| formula | symmetry | functional | calculated band-gap energy [eV] |
|---|---|---|---|
| Ge2N4Si | R3m | hybrid DFT (HSE06) | 3.11 |